DFT results

low quartz (silica), Li_i–C_Si complex, charge +1, atom: O with 1 C at 1.43 Å, 1 Si at 1.68 Å and 1 Li at 1.95 Å, 1.4 Å from the defect | r2SCAN | Bader charge of O (ground state) -1.39 e | change in the Bader charge of O (from the perfect crystal) 0.23 e
transition state of the gas-phase protolysis Ni(acac)2 + N2H4 → Ni(NH2NH)(acac) + Hacac, singlet path, step 2 of 2; Hacac: acetylacetone (enol), acac: acetylacetonate | ωB97X-V (remark: spin-contaminated) | Ni-O distance (bond that the reaction breaks) 3.68 Å | Ni-O Mayer bond order (bond that the reaction breaks) 0.00 | H-N distance (bond that the reaction breaks) 1.25 Å | H-N Mayer bond order (bond that the reaction breaks) 0.52 | Ni-N distance (bond that the reaction forms) 1.85 Å | Ni-N Mayer bond order (bond that the reaction forms) 1.34